First-principles data

With r2SCAN+rVV10, we obtain for a (0 2 1) slab of U₈VMo₂Tc (Pmmm, no. 47) a surface formation energy of 2.66 J m-2.
Calculations on KNaBaGa₂O₂N₂ (P2/m, no. 10) with DFT (r2SCAN) yield a formation enthalpy of -1.25 eV atom⁻¹.
With DFT (r2SCAN), we obtain for K₄Pr₂Se₂S₅ (P2, no. 3) a bulk modulus of 31 GPa.
Calculations on a (213̄1) slab of NdGd₃Ge₄O₁₄ (R3̄m, no. 166) with DFT (r2SCAN) (remark: may be polar) yield a surface formation energy of 1.36 J m-2.